Computed values

Calculations on rhombohedral MgFeCl6 (space group R-3, No. 148) (spin polarisation off) with SOGGA yield a calculated band gap of 0.00 eV. With DFT-LDA, we obtain for orthorhombic PdSn4 (space group Ccce, No. 68) ((001)-plane biaxial strain: +1%) (remark: doubtful) a density of states within about 0.2 eV of the Fermi level of 0.411 states/eV per atom. With HSE06+D3, we obtain for monoclinic C14H24Ge2 (space group C2/m, No. 12) (under 1 GPa pressure) a volume of 9.3 Å³/atom. With DFT-LDA, we obtain for orthorhombic CoPd5 (space group Cmmm, No. 65) a density of states within about 0.2 eV of the Fermi level of 1.441 states/eV per atom, a spin polarisation near the Fermi level of -47.94 % and a largest spin moment on one atom of 2.005 μB. Calculations on rhombohedral Ga2S2Te (space group R-3m, No. 166) ((0001)-plane biaxial strain: -1%) with DFT-LDA yield a calculated band gap of 0.00 eV. Calculations on rhombohedral Au2AlInO4 (space group R-3m, No. 166) (fixed Au2AlGaO4 cell) with r2SCAN meta-GGA yield a mean distance to the nearest neighbour of 1.993 Å and a mean distance from the In site to its 6 nearest neighbours of 2.077 Å. Calculations on tetragonal RuCoSi (space group P4/nmm, No. 129) ((001)-plane biaxial strain: -3%) with PBEsol+DMFT yield a calculated band gap of 0.00 eV. With DFT (PBEsol), we obtain for Hf3RuRh2 (space group P4/mmm) a density of 13.94 g/cm³, a mean distance to the nearest neighbour of 2.787 Å, a lattice constant a of 3.236 Å, a lattice constant c of 9.585 Å and a mean distance from the Ru site to its 8 nearest neighbours of 2.787 Å.